Calculated properties

GaP (gallium(III) phosphide) [F-43m], 1/2[1-10](111) slip, shuffle set, εxx = εyy = −2% with x and y in the slip plane | HSE06 on r2SCAN geometries (remark: not checked against measurements) | unstable stacking fault energy (also relaxed sideways): 1414 mJ/m²
the reaction SiHOC(CH3)(CHC(CH3)(O))* → acac* + SiH* on Ni/Si-terminated NiSi(111), acac: acetylacetonate | optB88-vdW//rev-vdW-DF2 (remark: the same calculation in rev-vdW-DF2 missed its lab check) | activation barrier from the adsorbed reactant: 0.64 eV